Computed values

## beta-silicon nitride, Ti atom occupying a Si lattice site, charge -1, spin 1/2, about Cs symmetry, nucleus: Si with 4 N at 1.73 to 1.74 Å, 4.58 Å from the atom with the most spin
DD-PBE0 on HSE06 geometries results
remark: the isotropic part lacks core polarization
isotropic HFCC of ²⁹Si: -6.33 MHz
axial component b of the ²⁹Si hyperfine tensor (A∥ = a + 2b): -0.49 MHz